C3Hf3NSc (space group Pm-3m) / DFT-r2SCAN / enthalpy of formation: -1.24 eV/atom
Sc6GaN6 (space group I4/mmm) / DFT-r2SCAN / enthalpy of formation: -1.91 eV/atom
Ho3LiSe4 (space group I4/mmm) / DFT-r2SCAN / enthalpy of formation: -2.00 eV/atom
Sc2SnO (space group Pnma) / DFT-r2SCAN / enthalpy of formation: -1.94 eV/atom